DFT results

monoclinic Ba5Sr3Ca8Si8 in Pm; r²SCAN+rVV10; net spin moment 0.00 μB/atom
monoclinic Ca3Sc8In3S16 in C2/m; r²SCAN+rVV10; calculated bandgap 0.00 eV